Simulation summary

According to GGA-PBEsol, Ta4Fe2NiPdSn4 (I-4) has an elastic tensor component C13 of 114.0 GPa, an elastic tensor component C33 of 296.8 GPa, an elastic tensor component C44 of 77.62 GPa, a VRH Poisson's ratio of 0.298, a longitudinal acoustic velocity (polycrystalline average) of 4.961 km/s and a polycrystalline transverse sound velocity of 2.662 km/s.
At the rev-vdW-DF2 level, Cr2Te2BrI (Pmm2, #25) (spins alternating (110) planes) shows a maximum site-projected spin moment of 2.981 Bohr magnetons and an energy referenced to the state obtained from a ferromagnetic (FM) initial guess of 69.29 meV per Cr atom.